rev-vdW-DF2//r²SCAN+rVV10 gives the reaction MoCl5 → MoCl4* + Cl* at a full inhibitor layer of benzenethiol (bound by PhSH → C6H5S* + ½ H2; 2.8 per nm²), less one molecule per cell, on pristine TiN(100) (1.78 nm² cell) (remark: not checked against measurements; an unconfirmed saddle; the inhibitors move aside, over an unknown barrier) an E_TS relative to the separated reactants of -3.71 eV, a reaction barrier from the adsorbed state of 1.08 eV and a ΔE_TS, inhibited minus uninhibited surface, each at its best site of 1.12 eV.
HSE06-D3(BJ)//r²SCAN+rVV10 predicts that the reaction O-H* + MoO2Cl2 → O-MoO2Cl* + HCl at a full inhibitor layer of bis(dimethylamino)dimethylsilane (bound by SiMe2(NMe2)2 + H* → SiC4H12N* + C2H7N; 2.3 per nm²) on hydroxylated m-ZrO₂(-111) with 4.5 × 10¹⁴ bridging OH/cm² (1.33 nm² cell) (remark: not checked against measurements; an unconfirmed saddle; the reference layer relaxed to a lower form) has an E_TS relative to the separated reactants of 1.25 eV, a reaction barrier from the adsorbed state of 1.71 eV and a ΔE_TS, inhibited minus uninhibited surface, each at its best site of 3.58 eV.
r²SCAN+rVV10 predicts that the reaction Si-O + NH3 → Si-NH2 + H-O of one molecule with one Si-O bond in amorphous SiO₂ structure of typical density obtained via bond-switching moves (at one 1.61 Å bond picked as typical, with the attacked Si bonded to 4 O, and the leaving O to 2 Si at an angle of 132° to the bond) (remark: barely checked against measurements; the glass is a bond-switching model; probably about 0.2 eV too low, to judge by coupled cluster on molecules; the attacked bond doesn't fully break) has an energy of the activated complex relative to the free gas and the bare glass of 1.76 eV and a transition-state energy above the molecule's lowest state beside the bond of 2.04 eV.
HSE06-D3(BJ)//r²SCAN+rVV10 predicts that the reaction RuO3(OH)* + H2 → (RuO3(OH)·H2)* (with its H-H bond parted) on amorphous Al2O3 with 7.2 OH per nm², carrying the product of O-H* + RuO4 → O-RuO3(OH)* (1.11 nm² cell) (remark: not checked against measurements; one patch of a glass that a learned potential made; the slab has a lower form) has an E_TS relative to the separated reactants of 0.01 eV and an energy change of reaction from isolated reactants to adsorbed products of -4.53 eV.
r²SCAN+rVV10 gives the reaction N-H* + WF6 → N-WF5* + HF at a full inhibitor layer of acetic acid (bound by AcOH + NH2* → C2H3O2* + NH3; 4.3 per nm²) on amorphous Si₃N₄ with surface densities of 4.3 NH₂ and 4.3 NH per nm² (1.16 nm² cell) (remark: not checked against measurements; its edge-sharing tetrahedra may be unusually reactive; one patch of a glass that a learned potential made; the slab has a lower form) an E_TS relative to the separated reactants of 0.60 eV, a reaction barrier from the adsorbed state of 1.10 eV, a ΔE_TS, inhibited minus uninhibited surface, each at its best site of 1.04 eV, an energy change of reaction from isolated reactants to adsorbed products of -0.61 eV and a reaction energy between isolated reactants and isolated products of -0.03 eV.
r²SCAN+rVV10 predicts that the reaction Si-CH3 + H2 → Si-H + CH4 of one molecule with one Si-CH3 bond in organosilicate glass (SiCOH) with CH3/Si = 1/3 (Si₃₀C₁₀O₅₅H₃₀ model) (at one 1.83 Å bond picked as typical, with the attacked Si bonded to 3 O and 1 C, and the leaving C to 3 H and 1 Si at angles of 109°, 111° and 113° to the bond) (remark: barely checked against measurements; the glass is a bond-switching model; other bonds change too; probably about 0.2 eV too low, to judge by coupled cluster on molecules) has an energy of the activated complex relative to the free gas and the bare glass of 2.93 eV and a transition-state energy above the molecule's lowest state beside the bond of 3.00 eV.
optB88-vdW//r²SCAN+rVV10 gives the reaction [C5H7O2]* + Mo(MeCp)(CO)2(NO) → [C5H7O2]Mo(MeCp)(CO)(NO)* + CO (Mo(MeCp)(CO)2(NO) = dicarbonyl(methylcyclopentadienyl)(nitrosyl)molybdenum) at a full inhibitor layer of acetylacetone (enol) (bound by Hacac → C5H7O2* + ½ H2; 2.7 per nm²) on bare W(110) (1.48 nm² cell) (remark: not checked against measurements; a spectator ligand has slipped on or left its metal; an unconfirmed saddle) an E_TS relative to the separated reactants of 1.87 eV and a reaction barrier from the adsorbed state of 2.57 eV.
optB88-vdW//r²SCAN+rVV10 gives the reaction Ru(cymene)(chd) → Ru(cymene)* + chd* (Ru(cymene)(chd) = (1,3-cyclohexadiene)(p-cymene)ruthenium) at a full inhibitor layer of butanethiol (bound by BuSH → C4H9S* + ½ H2; 5.7 per nm²), less one molecule per cell, on clean Ru(0001) (1.57 nm² cell) (remark: not checked against measurements; from a constrained structure, not a true saddle) an E_TS relative to the separated reactants of 5.28 eV, a reaction barrier from the adsorbed state of 6.36 eV and a ΔE_TS, inhibited minus uninhibited surface, each at its best site of 7.34 eV.
rev-vdW-DF2//r²SCAN+rVV10 predicts that the reaction Ru(acac)2(CO)2 → Ru(acac)(CO)2* + acac* (Ru(acac)2(CO)2 = bis(acetylacetonato)dicarbonylruthenium) on amorphous Ta₂O₅ surface with an OH density of 4.7 nm⁻² (1.27 nm² cell) (remark: r2SCAN+rVV10 missed its lab check on barriers; from a constrained structure, not a true saddle; one patch of a glass that a learned potential made; the slab has a lower form) has an E_TS relative to the separated reactants of 0.56 eV.
rev-vdW-DF2 on r²SCAN+rVV10 geometries predicts that the reaction Si-H + H2 → Si-H + H2 of one molecule with one Si-H bond in hydrogenated amorphous silicon (a-Si:H) containing 10% hydrogen (H₁₂Si₁₀₈ supercell) (at one 1.5 Å bond picked for a low transition state, with the attacked Si bonded to 1 H and 3 Si, and the leaving H to 1 Si) (remark: barely checked against measurements; a learned potential made the glass; other bonds change too; some cells of the glass have a lower form; probably about 0.2 eV too low, to judge by coupled cluster on molecules; the highest of 2 saddles; a higher saddle may lie on the way) has an energy of the activated complex relative to the free gas and the bare glass of 1.92 eV.
rev-vdW-DF2 on r²SCAN+rVV10 geometries gives the reaction Si-H + HF → Si-F + H2 of one molecule with one Si-H bond in hydrogenated amorphous silicon nitride (SiN:H) with 20% H (modelled as Si44N62H26) (at one 1.49 Å bond picked as typical, with the attacked Si bonded to 1 H and 3 N, and the leaving H to 1 Si) (remark: barely checked against measurements; the glass is a bond-switching model; probably about 0.2 eV too low, to judge by coupled cluster on molecules) an energy of the activated complex relative to the free gas and the bare glass of 1.32 eV and a transition-state energy above the molecule's lowest state beside the bond of 1.82 eV.
rev-vdW-DF2//r²SCAN+rVV10 predicts that the reaction Hf(NEtMe)4 → C12H31HfN4* + H* (by C-H scission; Hf(NEtMe)4 = tetrakis(ethylmethylamido)hafnium) at a full inhibitor layer of ethanol (bound by EtOH → C2H5O* + ½ H2; 4.7 per nm²), less one molecule per cell, on bare Cu(111) (1.48 nm² cell) (remark: not checked against measurements) has an E_TS relative to the separated reactants of 0.51 eV, a reaction barrier from the adsorbed state of 1.33 eV and a ΔE_TS, inhibited minus uninhibited surface, each at its best site of 1.27 eV.
ωB97M-V//r²SCAN+rVV10 gives the reaction O-H* + MoO2Cl2 → O-MoO2Cl* + HCl at a full inhibitor layer of ethanol (bound by EtOH + OH* → C2H5O* + H2O; 4.1 per nm²), less one molecule per cell, on amorphous TiO2 with 4.1 OH per nm² (1.46 nm² cell) (remark: not checked against measurements; from a constrained structure, not a true saddle; one patch of a glass that a learned potential made; the products lie above the transition state) an E_TS relative to the separated reactants of -0.21 eV and a ΔE_TS, inhibited minus uninhibited surface, each at its best site of 0.57 eV.
PBE0-D3(BJ) on r²SCAN+rVV10 geometries predicts that the reaction Mg-O + H2O → Mg-OH + H-O of one molecule with one Mg-O bond in a-MgSiO₃ (at one 3.04 Å bond picked as typical, with the attacked Mg bonded to 5 O, and the leaving O to 2 Si at angles of 77° and 149° to the bond) (remark: barely checked against measurements; a learned potential made the glass; other bonds change too; probably about 0.2 eV too low, to judge by coupled cluster on molecules; the search is unsure in glasses with a metal; the attacked bond doesn't fully break; counted from a lower form of the glass) has an energy of the activated complex relative to the free gas and the bare glass of 1.06 eV.
rev-vdW-DF2//r²SCAN+rVV10 gives the reaction Hf(NMe2)4 → HfC8H24N4(H)* (in which the surface's O-H bond parts, with what it took from the surface in brackets; Hf(NMe2)4 = tetrakis(dimethylamido)hafnium) at a full inhibitor layer of aniline (bound by aniline + OH* → C6H6N* + H2O; 4.2 per nm²) on amorphous HfO₂ surface with an OH density of 6.7 nm⁻² (1.19 nm² cell) (remark: not checked against measurements; one patch of a glass that a learned potential made) an E_TS relative to the separated reactants of 0.94 eV, a reaction barrier from the adsorbed state of 1.57 eV and a ΔE_TS, inhibited minus uninhibited surface, each at its best site of 2.81 eV.
rev-vdW-DF2//r²SCAN+rVV10 gives the reaction Ru(EtCp)2 → Ru(EtCp)* + EtCp* (Ru(EtCp)2 = bis(ethylcyclopentadienyl)ruthenium) at a full inhibitor layer of acetylacetone (enol) (bound by Hacac → C5H7O2* + ½ H2; 3.3 per nm²) on clean Mo(110) (1.54 nm² cell) (remark: not checked against measurements; a surface atom is drawn up, over an unknown barrier; from a constrained structure, not a true saddle; its electronic state is in doubt) an E_TS relative to the separated reactants of 6.17 eV, a reaction barrier from the adsorbed state of 6.75 eV and a ΔE_TS, inhibited minus uninhibited surface, each at its best site of 8.34 eV.